Calculated properties

Compound & Space group & System & Theory & Remark & Result \\
\hline
zincblende SiGe & F-43m & point defect Mn$_{i}$, ordered alloy, lowest-energy configuration for each charge state & DFT-r2SCAN & not checked against measurements & lowest principal value of the elastic dipole (positive if it expands the crystal) (charge +1, Fermi level at the valence band top) 3.7 eV; middle principal value of the elastic dipole (positive if it expands the crystal) (charge +1, Fermi level at the valence band top) 4.9 eV; highest principal value of the elastic dipole (positive if it expands the crystal) (charge +1, Fermi level at the valence band top) 4.9 eV \\
bixbyite In2O3 & Ia-3 & interstitial Mg, in the lowest form on its migration path & DFT-r2SCAN & not checked against measurements & lowest principal value of the elastic dipole (positive if it expands the crystal) (charge +2, Fermi level at the valence band top) 6.5 eV; middle principal value of the elastic dipole (positive if it expands the crystal) (charge +2, Fermi level at the valence band top) 6.5 eV; highest principal value of the elastic dipole (positive if it expands the crystal) (charge +2, Fermi level at the valence band top) 10.7 eV \\
C & Fd-3m & N$_{C}$–C$_{i}$ pair, charge-state-specific ground-state geometry & DFT-r2SCAN & - & lowest principal value of the elastic dipole (positive if it expands the crystal) (charge 0) 11.6 eV; middle principal value of the elastic dipole (positive if it expands the crystal) (charge 0) 13.4 eV; highest principal value of the elastic dipole (positive if it expands the crystal) (charge 0) 60.0 eV \\
InGaZnO$_{4}$ & P2/m & N$_{O}$–V$_{O}$ pair, ordered cations, ground-state configuration in each charge state & DD-r2SCAN & the pair may not be bound; the supercell may bias an open shell's anisotropy; not checked against measurements & lowest principal value of the elastic dipole (positive if it expands the crystal) (charge +2, Fermi level at the valence band top) 2.7 eV; middle principal value of the elastic dipole (positive if it expands the crystal) (charge +2, Fermi level at the valence band top) 5.4 eV; highest principal value of the elastic dipole (positive if it expands the crystal) (charge +2, Fermi level at the valence band top) 11.2 eV \\